First-principles data

Ba2Cu(AsO4)2 [C2/m] by r2SCAN+U -> Λ50 (r2SCAN+U phonon BTE, 300 K) 13.9 nm, relative weight of four-phonon processes in the scattering of heat-conducting phonons at 300 K (r2SCAN+U Boltzmann transport) 18.0 %
Mn2V3O8 [C2/m] by r2SCAN+U -> Λ50 (r2SCAN+U phonon BTE, 300 K) 28.8 nm, relative weight of four-phonon processes in the scattering of heat-conducting phonons at 300 K (r2SCAN+U Boltzmann transport) 6.9 %, proportion of r2SCAN+U κ_lat remaining with grain-boundary scattering in 50 nm grains at 300 K 61.5 %